Crystal; Symmetry; System; Theory; Remark; Result; experiment
nickel disilicide (NiSi2); -; A step (close-packed, with a square microfacet) on the (111) surface, fluorite structure, unreconstructed, terrace ending in a whole Si-Ni-Si layer, one layer high, from the vicinal (113) surface with terraces 5.5 Å wide, second lowest-energy edge termination in PBEsol at midway chemical potentials, whose least coordinated atom is Si with 5 neighbours, with 1 more Si atom per period than the crystal and its terraces would have; GGA-PBEsol; the same calculation in r2SCAN+rVV10 missed its lab check; "formation energy per step period at the center of the chemical potential range bounded by the pure elements 1010 meV; ledge energy per unit length at the centre of the chemical potential window set by the pure elements 265.0 meV/Å; step formation energy per period in the Ni-rich limit (μ_Ni of pure Ni) 1349 meV; step formation energy per period in the Si-rich limit (μ_Si of pure Si) 672 meV"; -
α-TeO2; P41212; Mo on Te's site; r2SCAN with HSE06 band edges; such peaks were too low in GaN; emission peak energy for radiative electron capture in charge state +1 1.18 eV; -
AlB2-type tantalum diboride; -; r2SCAN structure; r2SCAN + spin-orbit coupling + Boltzmann transport with a constant mean free path; the same calculation in r2SCAN missed its lab check; "apparent Hall density at T = 295 K based on the magnitude of the average RH 5.30 ×10²² cm⁻³; Hall mobility at 295 K divided by the mean free path in nm 1.98 cm²/Vs"; -
isolated system of one neutral lithium atom and one neutral krypton atom; -; lowest electronic state found, relative to the separate atoms; scalar-relativistic CCSD(T); not checked against measurements; "interaction energy ΔE_int at 0.35 Å 677.6 eV; interaction energy ΔE_int at 0.4 Å 501.2 eV; interaction energy ΔE_int at 0.45 Å 373.8 eV; interaction energy ΔE_int at 0.5 Å 280.9 eV; interaction energy ΔE_int at 0.6 Å 165.2 eV; interaction energy ΔE_int at 0.7 Å 104.0 eV"; -
N_O in amorphous In-Ga-Zn-O (In:Ga:Zn = 1:1:2); -; at an O site originally bonded to Zn at 1.93 Å, Zn at 2.01 Å, In at 2.08 Å, Zn at 2.11 Å, Fermi level at the conduction band minimum, against ½N2 and ½O2; HSE; "a learned potential made the glass; not checked against measurements, and a related check on crystals missed; a single hole may be bound too weakly; one site in one model"; formation energy of the defect in the 0 charge state 4.68 eV; -
Cu; Fm-3m; adsorbed atomic S on the (111) surface, unreconstructed, with the B step (close-packed, with a triangular microfacet), on the vicinal (332) surface with terraces 11.7 Å wide, one S per 7.6 Å of step; r2SCAN+rVV10 on rescaled PBEsol geometries; not checked against measurements; "step-edge binding energy Eb (most favourable terrace site to most favourable step site, positive for attraction to the step) 0.30 eV; change in step formation energy per unit length when S moves from a terrace site to a step site -40 meV/Å; log10 of the step-to-terrace site occupancy ratio (most stable site of each, dilute Boltzmann estimate at 25 °C) 5.1; log10 of the step-to-terrace site occupancy ratio (most stable site of each, dilute Boltzmann estimate at 200 °C) 3.2; log10 of the step-to-terrace site occupancy ratio (most stable site of each, dilute Boltzmann estimate at 400 °C) 2.2"; -
non-crystalline In–Ga–Zn oxide with [In]:[Ga]:[Zn] = 1:3:2; -; Zn atom (bonded to 4 O at 1.91 to 2.02 Å), defect-free, quenched sample 4; r2SCAN with semicore states; "such values missed their lab check; a learned potential made the glass"; ⁶⁷Zn quadrupolar coupling constant C_Q -21.5 MHz; -
polar orthorhombic (Pca21) HfO2 with Ce on 6.25% of the cation sites; -; (111) film at -3% biaxial strain, one quasi-random Hf30Ce2O64 cell, uniform polarization reversal through the tetragonal structure; r2SCAN+rVV10; "this method missed its lab check; real films switch at far lower fields"; "ideal coercive field from the steepest point of the switching energy profile, forward 11.5 MV/cm; intrinsic coercive field from max. dE/dP along the path, backward switching 10.5 MV/cm"; -
gallium nitride (GaN); -; Mg-on-Ga substitution adjacent to a vacant Ga site (MgGa–VGa), charge -1, spin 3/2, about C1 symmetry; r2SCAN on HSE06 geometries; -; "spin population summed over all Ga atoms -0.05 electrons; spin population summed over all Mg atoms 0.00 electrons; spin population summed over all N atoms 3.04 electrons"; -
Hf–O bond cleavage in Hf(OH)3-OHf(OH)3 (a cluster model of HfO2) by H2O2 in aqueous solution with the reagent's O–O bond left intact; -; 3 further explicit waters, etchant at 1 mol/L, a path on which the metal first binds the new group; PBE0-D3(BJ)/SMD//B3LYP-D4; "this method missed its lab check; includes the metal's uptake of water; the metal may hold too few waters; forms with a further bridge, which can be much lower, were left out"; "ΔG of the reactant complex vs. separated reactants (25 °C) -46.6 kJ mol⁻¹; relative Gibbs energy of TS1 (Hf-O formation, 25 °C, separated reactants taken as zero) -29.5 kJ mol⁻¹; free-energy difference at 25 °C (first intermediate, with the bond intact and a non-water entering group attached to the metal, minus separated reactants) -56.6 kJ mol⁻¹; free energy of the hydrogen-transfer transition state TS2 with respect to the isolated reactants at 25 °C -57.5 kJ mol⁻¹; free energy of intermediate 2, with the bond unbroken and a new non-aqua ligand on the metal centre, relative to the isolated reactants at 25 °C -62.8 kJ mol⁻¹; Gibbs free energy of the third transition state (Hf–O bond formation with 2 H transfers) relative to the separated reactants at 25 °C -44.9 kJ mol⁻¹"; -
the gas-phase dissociative electron attachment e⁻ + ZrCl3(Me-amd) → ZrCl3⁻ + Me-amd; -; Me-amd: N,N'-dimethylacetamidinato; PBE0-D3(BJ)//ωB97X-D3(BJ); "not checked against measurements; a ground state's spin is unsure"; thermochemical reaction threshold ΔE(0 K) 3.34 eV; -
Si–O bond scission in Si(OH)3-OSiH3, a molecular model of SiO2, via acidic hydrolysis with H3O⁺ in water; -; no further explicit waters, etchant at 1 mol/L, associative path; ωB97M-V/C-PCM//B3LYP-D4; "this method missed its lab check; with so few waters the separated reactants lie too high, so the etchant seems too reactive"; "Gibbs free energy barrier at 25 °C (largest rise from the reactants or any preceding minimum) 56.5 kJ mol⁻¹; log10 of the Eyring rate constant per bond (s⁻¹) at 25 °C and 1 M etchant 2.9"; -
gaseous GaHBr⁺; -; singlet, cation of: bromohydridogallium; ωB97X-D3(BJ); -; "net Hirshfeld charge on the Ga atom 0.86 e; net Hirshfeld charge on the H atom 0.03 e; net Hirshfeld charge on the Br atom 0.11 e"; -
Pt in place of one Ir atom 1.8 Å below the Ir(100) surface; -; -; r2SCAN+rVV10 on rescaled rev-vdW-DF2 geometries; "the same calculation in rev-vdW-DF2 missed its lab check on pure metals; the real surface reconstructs, unlike this one"; "Pt-for-Ir substitution energy vs. solid platinum and iridium 0.35 eV; E_segr from a like site at 3.8 Å depth to this site (negative if exothermic) 0.18 eV"; -
SiGe; No. 216; recoiling Si atom, bonded to 4 Ge, 144-atom cell at 0 K, kicked about 3° off [100], 53° from pointing at a bonded neighbour, on a line that passes 1.8 Å from the Ge atom 4.2 Å ahead, one trajectory after a recoil of 18.8 eV; r2SCAN molecular dynamics; -; "recoil atom kinetic energy after 416.15 fs 0.34 eV; recoil atom kinetic energy after 622.75 fs 0.70 eV"; -
a free-standing (011) film of 8 cation layers cut from polar orthorhombic (Pca21) HfO2; -; polar axis c, with 1 H2O taken up on each face and 1 × (H⁺ taken off on the positive face and H⁺ added on the negative face) per 37 Å² cell; r2SCAN on r2SCAN+rVV10 geometries; not checked against measurements; "surface energy σ (mean of both faces, relative to the crystal and free H2O at 0 K) 0.89 J/m²; total energy referenced to the bulk monoclinic (P21/c) crystal and isolated H2O molecules at T = 0 K 319.9 meV per cation; total energy of the corresponding bulk phase relative to the bulk m-phase (P21/c) 61.7 meV per cation"; -
gaseous TaF3Cl2; -; name: dichlorotrifluorotantalum; ωB97M-V without VV10//ωB97X-D3(BJ); -; molecular dipole moment 0.62 D; -
Y2CdGe2; P4/mbm; r2SCAN structure; PBEsol + Boltzmann transport with a constant mean free path; "the same calculation in r2SCAN missed its lab check; a component's sign depends on the scattering that is assumed"; "normal Hall coefficient at 295 K (low field along a, negative for n-type conduction) -3.26 ×10⁻¹⁰ m³/C; 295 K low-field ordinary Hall coefficient (B along c, electrons negative, holes positive) 17.8 ×10⁻¹⁰ m³/C; orientationally averaged weak-field ordinary Hall coefficient at 295 K 3.77 ×10⁻¹⁰ m³/C"; -
hydrogenated amorphous silicon carbonitride (SiCN:H) with 39% H (modelled as Si36N22C28H54); -; reaction Si-N + HCl → Si-Cl + H-N of one molecule with one Si-N bond, at one 1.77 Å bond picked as typical, with the attacked Si bonded to 3 N and 1 C, and the leaving N to 3 Si at angles of 118° and 122° to the bond; r2SCAN+rVV10; "barely checked against measurements; the glass is a bond-switching model; probably about 0.2 eV too low, to judge by coupled cluster on molecules; the highest of 2 saddles"; barrier height ΔE‡ relative to the infinitely separated molecule and glass 0.31 eV; -
isolated system of one neutral sulfur atom and one neutral osmium atom; -; lowest electronic state found, relative to the separate atoms; scalar-relativistic Hartree-Fock; "not checked against measurements; lacks spin-orbit coupling, which matters here"; "interaction energy ΔE_int at 1.6 Å 6.218 eV; interaction energy ΔE_int at 1.8 Å 0.471 eV; interaction energy ΔE_int at 2 Å -1.307 eV"; -
V_O in amorphous In-Zn-O (In:Zn = 1:3 at. ratio); -; 153-atom sample no. 7, Fermi level at the conduction band minimum, against ½O2; HSE; "a learned potential made the glass; not checked against measurements"; "site-minimum formation energy, charge +2 1.12 eV; site-minimum formation energy, charge 0 1.84 eV"; -
polar orthorhombic (Pca21) ZrO2 with Sc on 6.25% of the cation sites and compensating vacancies on 1.56% of the O sites; -; (111) film at +3% biaxial strain, one quasi-random Zr30Sc2O63 cell, single domain, axis 1 the long one and 3 along the polarization as counted from fluorite; DFT-LDA; not checked against measurements; "C11 287 GPa; C22 365 GPa; C33 375 GPa; C23 112 GPa; C13 86 GPa; C12 108 GPa"; -
purple plague (AuAl2); No. 225; H trapped at a vacancy of Al, H next to 1 Au and 1 Al; r²SCAN; rough, from a coarse k-mesh; trace of the relaxation volume tensor -1.1 Å³; -
IGZO (InGaZnO4); No. 10; N-on-O substitution (NO), with its cations ordered, on the O site with 2 Ga + 2 Zn neighbours at a mean 2.03 Å, net spin 1 μB at charge 0 and 0 μB at charge -1; HISS; such barriers missed their lab check, and real ones can be far lower; "classical electron capture barrier at charge 0 from the configuration coordinate diagram 0.00 eV; non-radiative electron-capture barrier by Marcus theory, starting from charge state 0 0.00 eV; classical barrier to hole trapping by the defect in charge state -1, from configuration-coordinate curves 0.89 eV; hole capture barrier from Marcus theory (initial charge state -1) 0.43 eV"; -
gas-phase ion-pair formation e⁻ + MoMeF4 → MoMeF3⁺ + F⁻ + e⁻; -; -; PBE0-D3(BJ)//ωB97X-D3(BJ); not checked against measurements; thermochemical reaction threshold ΔE(0 K) 9.52 eV; -
TiO2 in the anatase structure; -; (112) film at -3% biaxial strain, space group C2/c; GGA-PBEsol; not checked against measurements; "strain energy relative to the unstrained cell 43.6 meV per formula unit; ½(σ11 + σ22) in the film plane (positive when tensile) -6.9 GPa"; -
single W_Si defect 0.4 Å beneath the Si-terminated ZrSi2(021) surface; -; axes c < a < b, W relaxes off the site; RPBE on rescaled rev-vdW-DF2 geometries; "the same calculation in rev-vdW-DF2 missed its lab check on pure metals; a host atom moved far off its site"; "W-for-Si substitution energy vs. solid tungsten and silicon 1.86 eV; E_segr from a like site at 5.3 Å depth to this site (negative if exothermic) -1.10 eV"; -
β-Si3N4(0001) terminated with 6.0 NH2 and 6.0 NH groups per nm²; -; reaction N-H* + WCl5 → N-WCl4* + HCl (first ligand exchange), 1.50 nm² cell; RPBE//r2SCAN+rVV10; "not checked against measurements; includes a rearrangement after desorption; other bonds change too"; product desorption energy -1.29 eV; -
B2 MgAg; No. 221; -; RPBE; -; unit-cell edge length a 3.3802 angstrom; a = 3.305 Å (CsCl type (B2))
180° domain wall on (10-10) in wurtzite-type AlN containing an Al vacancy; -; the zigzag inversion boundary IDB*, charge -3, one defect per 185 Å² of wall, wall moving held flat; r2SCAN+rVV10; "not checked against measurements; uncorrected for its images' field, which can attract the wall"; "activation energy of the single wall step that crosses the defect, taken in the easier direction 4.084 eV; energy barrier for the domain wall to step through the defect in the harder direction 5.132 eV; overall barrier to wall passage through the defect, lower-barrier direction 6.748 eV; Ea for domain-wall motion past the defect (overall, hard direction) 6.748 eV"; -
gaseous WI5; -; name: tungsten pentaiodide; ωB97X-D3(BJ); -; "shortest W–I bond length (central atom to ligand) 2.506 angstrom; maximum centre-to-ligand W–I distance 2.602 angstrom; I-W-I bond angle (min.) 85 deg; widest angle at tungsten between two W–I bonds 148 deg"; -
copper dialuminide (CuAl2); No. 140; vacancy-assisted Li migration, on Al's site, paired with a vacancy of Al; optB86b-vdW on r2SCAN geometries; not checked against measurements; solute–vacancy binding energy (positive = attractive) 0.53 eV; -